Calculated properties

optB88-vdW run on CuRuMo2 [P4mm, No. 99], (110) face, 4.5-Å-thick slab finished: workfunction = 4.43 eV
vdW-DF-C09 run on MgYTl [P-62m], (10-10) surface, 12.9 Å film finished: workfunction = 2.92 eV
r²SCAN run on GaNiTa [P-62m, No. 189], (10-10) face, 21.7-Å-thick slab finished: workfunction = 4.28 eV
r²SCAN run on RhMnHf2 [P4/mmm, No. 123], (110) face, 11.2-Å-thick slab (remark: doubtful) finished: workfunction = 4.16 eV
HSE06 run on Mg2Ge [P-62m, No. 189], (10-10) face, 12.3-Å-thick slab finished: workfunction = 3.59 eV
PBEsol run on TiTa4C5 [Immm, No. 71], (010) face, 4.4-Å-thick slab finished: workfunction = 3.41 eV
HSE06 run on NiNbAs [Pnma, No. 62], (001) face, 3.6-Å-thick slab finished: workfunction = 3.85 eV
PBEsol run on Nb2Ta5, (101) thin film, thickness ≈ 10 Å, indexed as {710} in the underlying cubic cell, V substituted for the outermost Ta finished: workfunction = 3.73 eV